- β-ZrF4(100), reaction Zr* + 4 F* + 2 H(Me2amd)(g) → Zr vacancy + ZrF2(Me2amd)2(g) + 2 HF(g) (Me2amd = N,N'-dimethylacetamidinate) at a top Zr atom (originally bonded to 6 F), 1.54 nm² cell: ωB97M-V//r2SCAN+rVV10 (remark: r2SCAN+rVV10 missed its lab check on which materials etch) energy of the overall reaction per atom removed 4.23 eV
- rock-salt phase of Al<sub>0.67</sub>Sc<sub>0.33</sub>N containing 8.33 at.% Be (cation basis) and 8.33 at.% O (anion basis), fully relaxed Al<sub>28</sub>Sc<sub>16</sub>Be<sub>4</sub>N<sub>44</sub>O<sub>4</sub> supercell, one special quasi-random structure: DFT (r2SCAN) (remark: the same calculation in r2SCAN+rVV10 missed its lab check) ΔE relative to wurtzite 150.9 meV per formula unit
- gas-phase reaction RuH2(PF3)4 → RuH2(PF3)3 + PF3: CCSD(T)//PBE0-D3(BJ) BDE_298 191.3 kJ/mol
- reaction Ni(dmap)* → Ni* + dmap* on Ni(111), dmap: 1-dimethylamino-2-propoxide: harmonic transition-state theory on optB88-vdW//rev-vdW-DF2 (remark: the same calculation in rev-vdW-DF2 missed its lab check on barriers; close to its periodic image, so may depend on the cell's size; no saddle, as the path falls straight to the products) log10 of the forward rate coefficient in s⁻¹ at 200 °C 4.0, log10 of the forward rate coefficient in s⁻¹ at 300 °C 5.3, log10 of the forward rate coefficient in s⁻¹ at 400 °C 6.3, log10 of the backward rate constant in site⁻¹ s⁻¹ at 300 °C and unit coverages 8.7
- amorphous InGaZnO<sub>4</sub> with a low mass density of 5.53 g cm⁻³, O atom (bonded to 2 Ga and 1 Zn; 3.47 Å from the defect) at an O vacancy (charge +2; the missing O was bonded to 1 In and 3 Zn; nearest metals Zn at 2.1 Å, In at 2.2 Å, Zn at 2.7 Å, Zn at 2.8 Å and Ga at 3.3 Å): DFT (r2SCAN) (remark: not checked against measurements; a learned potential made the glass; without the cell's charged background, about 0.2 eV higher per unit of positive charge; with the core hole its sign may differ) initial-state O 1s binding energy relative to the average for oxygen in the defect-free film 0.12 eV, initial-state O 1s core-level shift (CLS) from the same atom's binding energy in the pristine structure -0.25 eV
- alpha-quartz silicon dioxide [#154], H–Mg defect pair (H<sub>i</sub>–Mg<sub>Si</sub>), N↑ − N↓ equivalent to 0 μB at q = +1 and 1 μB at q = 0, higher-lying local minimum at q = +1: hybrid DFT (HSE06) (remark: it has rearranged away from the named sites) generalised configuration coordinate offset ΔQ between the +1 and 0 charge states 10.73 amu^½ Å, max. atomic displacement, +1/0 1.31 Å
- Cu2O(100) with 5.6 bridging OH per nm² (a model of copper's native oxide), reaction [C2H5O]* + HfCl4 → Cl* + [C2H5O]HfCl3 at a full inhibitor layer of ethanol (bound by EtOH + OH* → C2H5O* + H2O; 5.6 per nm²), 1.43 nm² cell: optB88-vdW//r2SCAN+rVV10 (remark: not checked against measurements; other bonds change too; the separated products may be too high) E(separated products) − E(separated reactants) -0.45 eV
- gaseous SnMe3Et, name: ethyltrimethyltin: binary-encounter-Bethe (BEB) theory on Hartree-Fock orbitals with an ωB97M-V threshold (remark: not checked against measurements) peak electron-impact total ionization cross section (TICS) 18.6 Å², electron energy at which the ionization cross section peaks 70 eV
- a regular Si-Si bond with added 2 H near the interface of SiO2 on Si(001) (model 2), 1.9 Å into the Si from interface 1: hybrid DFT (HSE06) (remark: one site in one model; one charge is only metastable; the defect moves or rebonds away from this site; this method missed its lab check) (+2/0) charge transition level above the Si VBM -0.76 eV, (+1/0) charge transition level above the Si VBM -1.76 eV
- pristine C54-TiSi<sub>2</sub>(001), reaction MoCl5 → MoCl4* + Cl* at a full inhibitor layer of butylphosphonic acid (bound by BuPO3H2 → PC4H10O3* + H*; 3.8 per nm²), less one molecule per cell,, at a gas pressure of 10 Pa, in a 1.57 nm² simulation cell: transition-state theory on optB88-vdW//r2SCAN+rVV10 (remark: not checked against measurements; an unconfirmed saddle; other bonds change too; the adsorbed precursor is ionized, so this holds only at about one per cell; the slab has a lower form; with estimated vibrations) log10 of net reaction events per site per second at 250 °C, disregarding competing reactions 4.1, log10 of net reaction events per site per second at 400 °C, disregarding competing reactions 4.1, log10 of net reaction events per site per second at 550 °C, disregarding competing reactions 4.0
- bare NiSi (010) substrate (Pnma axes, b < a, c), C atom (bonded to H, 2 C and Mg; one of 5 alike) of intact adsorbed MgCp2, θ = 0.89 nm⁻²: r2SCAN on r2SCAN+rVV10 geometries (remark: the thin slab distorts; the surface is metastable, as it has a lower form; partly dissociated, with a bond stretched by over 18%; at best metastable, as a reacted form is lower) ground-state QTAIM charge of C -0.25 e, range (max − min) of C 1s shifts over like atoms in the initial-state approximation 0.11 eV
- gas-phase adduct of RhCl(CO)<sub>2</sub> with NH<sub>3</sub> preceding oxidative addition to form RhH(NH<sub>2</sub>)Cl(CO)<sub>2</sub>, S = 0: PBE0-D3(BJ)//ωB97X-D3(BJ) (remark: not checked against measurements) enthalpy change from the free reactants at 298 K -152.5 kJ/mol
- a-InGaZnO (In:Ga:Zn = 5:1:3), In atom (bonded to 6 O; 2.69 Å from the defect) (the higher in coupling of 2 such) at interstitial H (charge +1; as a hydroxyl; nearest metals Zn at 2.2 Å, Ga at 2.5 Å, In at 2.7 Å, In at 2.7 Å and In at 2.7 Å): LAK on r2SCAN geometries (remark: such values missed their lab check, which had only other elements; a learned potential made the glass; the structure isn't a minimum in HSE06) ¹¹⁵In quadrupole coupling C_Q (eQV_zz/h) 225 MHz
- GeO<sub>2</sub>/Ge(001) interface with a nearby oxygen vacancy, 2.1 Å into the amorphous GeO2 from interface 1, total charge 0, reaction: Ge-Ge + H2 → Ge-H + H-Ge: RPBE (remark: one path at one site in one model; may include a change elsewhere in the stack; not checked against measurements) energy of the reaction-path starting point relative to the neutral site and H<sub>2</sub> at infinite separation 0.52 eV, transition-state energy, E<sub>TS</sub>, with the bare neutral site and H<sub>2</sub> in the gas phase as the energy zero 2.96 eV, formation energy of the final state from the neutral site and gas-phase H<sub>2</sub> 1.04 eV
- a-InGaZnO (In:Ga:Zn = 5:1:6), O atom (bonded to 2 In and 2 Zn at 2.01 to 2.13 Å), defect-free quenched configuration #1: HSE06 on r2SCAN geometries (remark: such values missed their lab check; a learned potential made the glass; the sign means little, as η is near 1) oxygen-17 quadrupolar coupling C_Q 3.11 MHz
- anatase TiO<sub>2</sub> with 1 Ti replaced by Si in a supercell of 8 formula units, (001)-oriented film under -2% biaxial strain, space group P-42m, axes of the ideal anatase cell with a ≤ b, single domain, 0 K, constant strain: DFT (PBEsol) (remark: the same calculation in r2SCAN+rVV10 missed its lab check) cross-plane relative permittivity ε<sub>r</sub> from the D–E chord between ±1 MV/cm 25.8, P(1 MV/cm) − P(0) along the film normal 2.19 μC/cm2, capacitive energy density at 1 MV/cm (E ⊥ film plane) 1.10 J/cm³
- bulk solid SbBr<sub>3</sub>, molecular crystal, space group Pnma: rev-vdW-DF2 (remark: this method missed its lab check on differences between like compounds; the crystal's bond lengths may be wrong, to judge by measurements; this functional's sublimation energies depend on the pseudopotentials) sublimation energy excluding zero-point and thermal contributions 87.6 kJ/mol, ΔH<sub>subl</sub> at T = 298 K 82.7 kJ/mol, rigid-molecule static sublimation energy (in-crystal molecular geometry) 106.3 kJ/mol, negative of the intramolecular strain energy in the crystal -18.8 kJ/mol
- aqueous [AsO3(OH)]²⁻, tetrahedral, singlet: ωB97M-V/SMD//B3LYP-D4 with no outer waters IAO partial charge of As 2.05 e, average IAO charge per oxo ligand -1.18 e, intrinsic atomic orbital (IAO) charge of the hydroxo ligand -0.51 e, IAO charge on the most positive H 0.404 e
- Pd1 Si1 Sr1 [#198], geometry optimized at the r²SCAN level: hybrid DFT (HSE06) G/A (ballistic) across (001) 0.173 ×10¹⁵ S/m², G/A (ballistic) across (110) 0.185 ×10¹⁵ S/m², G/A (ballistic) across (111) 0.190 ×10¹⁵ S/m²
- aqueous cleavage of the Si-F bond of Si(OSiH3)2(OH)-F (a cluster model of fluorinated SiO2) by water, 3 additional explicit water molecules, pure water, associative mechanism: ωB97M-V/SMD//B3LYP-D4 (remark: this method missed its lab check) gas-phase electronic contribution to ΔG‡ at 25 °C 36.0 kJ/mol, implicit solvation term in ΔG‡ (25 °C) -28.9 kJ/mol, ΔZPE‡ at 25 °C 5.8 kJ/mol, thermal enthalpy contribution to the Gibbs free energy of activation at 25 °C -4.9 kJ/mol, activation entropy term −TΔS‡ at 25 °C 56.5 kJ/mol
- gas-phase addition TS for MoOCl<sub>3</sub> + HCl → Mo(OH)Cl<sub>4</sub>, on the S = 1/2 spin surface: ωB97X-D3(BJ) H-Cl distance (breaking bond) 1.61 Å, Mayer bond order for the H-Cl bond being cleaved 0.43, incipient Mo–Cl bond distance 2.58 Å, forming-bond Mo-Cl Mayer BO 0.61, incipient H–O bond distance 1.19 Å, forming-bond H-O Mayer BO 0.46
- intermediate in the aqueous cleavage of the Si-Cl bond of SiCl(OH)2-Cl by HF, 3 further explicit waters, etchant at 1 mol/L, associative path; at this point: adduct: B3LYP-D4/C-PCM internuclear distance of the scissile Si–Cl bond to the leaving group 2.095 Å, d(Si–F) of the new bond 1.654 Å, angle between the newly bound group and the leaving group at the reaction center 94 °
- gaseous Rh(acac)(cod), acac: acetylacetonato, cod: 1,5-cyclooctadiene: PBE0-D3(BJ) total dipole moment 0.66 D, orbital energy of the HOMO -5.79 eV, calculated HOMO–LUMO gap 4.77 eV, E<sub>ZPE</sub> 779.6 kJ/mol, S° at T = 298 K 527 J/(mol K), calculated harmonic wavenumber of the strongest IR absorption band 1645 cm⁻¹
- hydrogen-terminated Si(001)-2×1 surface with one carbon atom just beneath the reaction site, reaction SiH2(g) + H* → SiH3* (insertion in a surface bond) at a surface Si atom, 2.36 nm² supercell: RPBE//r2SCAN+rVV10 (remark: not checked against measurements; a structure isn't fully relaxed) reaction energy with the separated reactants as the zero of energy, to the product -2.33 eV
- amorphous gallium zinc oxide (Ga:Zn = 2:1 in atomic ratio) with interstitial hydrogen, S3 (168-atom structural model): HSE06 (relaxed in HSE06) + transition-state theory with r2SCAN prefactors (remark: a learned potential made the glass; the activation energy is too high, to judge by measurements) log10(D [cm²/s]) (q = +1, T = 100 °C) -19.0, log10(D [cm²/s]) (q = +1, T = 200 °C) -15.3, log10(D [cm²/s]) (q = +1, T = 300 °C) -13.0, log10(D [cm²/s]) (q = +1, T = 400 °C) -11.3
- elementary step SiHI* + * → SiI* + H* on TaSi<sub>2</sub>(10-12) with Si termination: harmonic transition-state theory on r2SCAN+rVV10//rev-vdW-DF2 (remark: the same calculation in rev-vdW-DF2 missed its lab check on barriers) log10 of the forward rate coefficient in s⁻¹ at 200 °C 13.0, log10 of the forward rate coefficient in s⁻¹ at 300 °C 13.1, log10 of the forward rate coefficient in s⁻¹ at 400 °C 13.1, log10 of the backward rate constant in site⁻¹ s⁻¹ at 300 °C and unit coverages 10.0
- loss of one F atom from adsorbed PF<sub>2</sub>O to the Rh(211) surface, leaving PFO* and F*: harmonic transition-state theory on rev-vdW-DF2 (remark: this method missed its lab check on barriers) log10 of the forward rate coefficient in s⁻¹ at 200 °C 4.2, log10 of the forward rate coefficient in s⁻¹ at 300 °C 5.7, log10 of the forward rate coefficient in s⁻¹ at 400 °C 6.8, log10 of the backward rate constant in site⁻¹ s⁻¹ at 300 °C and unit coverages 4.7
- dissociative (e,2e) reaction of gas-phase CFClBrI leading to neutral CFClBr and the I⁺ ion: B2GP-PLYP-D3(BJ)//ωB97X-D3(BJ) (remark: this method's mean absolute error is over its lab check's limit) thermodynamic threshold energy at 0 K 12.10 eV
- m-HfO<sub>2</sub> (-101) slab in vacuum (P21/c, 8 cation layers), +1.5% equibiaxial strain, adsorbate-free: r2SCAN+rVV10 (remark: not checked against measurements; the k-mesh can miss a band edge) E<sub>vac</sub> − E<sub>VBM</sub> averaged over both surfaces 6.64 eV, mean of the top- and bottom-surface EAs 1.88 eV, calculated E<sub>g</sub> (counting any surface states) 4.76 eV
- gaseous In(OAc)⁻, doublet, anion of: (acetato)indium: ωB97X-D3(BJ) net Hirshfeld charge on the In atom -0.36 e, Hirshfeld charge on the acetato ligand -0.64 e, net Hirshfeld spin population at the In site 0.94, Hirshfeld spin population on the acetato ligand 0.06
- adsorbate-free W (110) facet, surface W atom (bonded to H and 10 W; level with the adsorbate-free surface's top heavy atom; one of 6 alike) beside reacted GeH4 (split into GeH (on W) and 3 × H (on W)), θ = 0.88 nm⁻²: PBEsol ΔSCF on r2SCAN+rVV10 geometries (remark: its lab check passed, but had no case like this; other products may be lower) W 4f7/2 binding energy (referenced to the Fermi level, calibrated to one measured line) 31.20 eV, ΔBE(W 4f7/2) vs. the substrate peak -0.19 eV
- interstitial H in amorphous In-Zn oxide (In:Zn = 1:3), mean over sites: HISS (remark: a learned potential made the glass; not checked against measurements; some of its traps are shallow in r2SCAN, and may ionise in a larger cell) transition level (+1/-1) below E<sub>c</sub> -0.67 eV, E<sub>CBM</sub> − ε(+1/-1), with any energy-lowering hop made in each charge state -0.65 eV, level depth E<sub>C</sub> − ε(+1/-1) with charge -1 limited to the hydride form -0.75 eV